DFT results

We ran RPBE ΔSCF on r2SCAN+rVV10 geometries on a surface Ru atom (bonded to 3 H and 9 Ru, and to Si of the adsorbate; 0.3 Å above the adsorbate-free surface's top heavy atom; one of 2 alike) beside reacted SiH2(NEt2)2 (turned into C8H23N2Si (with H from the slab, on Ru)) on Ru(0001), with a full layer of H in fcc hollows (coverage 0.63 per nm²) (remark: its lab check passed, but had no case like this; other products may be lower) and found that its Ru 3d5/2 binding energy (referenced to the Fermi level, calibrated to one measured line) is 279.98 eV and its ΔBE(Ru 3d5/2) vs. the substrate peak is -0.02 eV.